PBEsol on HSE06 geometries gives Cd on Ga's site next to interstitial F in wurtzite GaN (P63mc) (charge -1, spin 1/2, about C1 symmetry, nucleus: Ga with 4 N at 1.94 to 1.96 Å, 1.96 Å from the atom with the most spin) (remark: the isotropic part lacks core polarization) an isotropic ⁶⁹Ga hyperfine coupling a of -70.0 MHz and an axial ⁶⁹Ga hyperfine coupling b (A∥ = a + 2b) of -1.82 MHz. HSE predicts that a Li–Si defect pair (Li(Ga)–Si(Ga)) in monoclinic gallium oxide (charge 0, spin 1/2, on the Ga site with 4 O at a mean 1.84 Å and the Ga site with 4 O at a mean 1.84 Å, about C1 symmetry, nucleus: Ga with 6 O at 1.93 to 2.08 Å, 2.01 Å from the atom with the most spin) (remark: the isotropic part lacks core polarization) has an isotropic ⁶⁹Ga hyperfine coupling a of -58.3 MHz and an axial ⁶⁹Ga hyperfine coupling b (A∥ = a + 2b) of -0.53 MHz.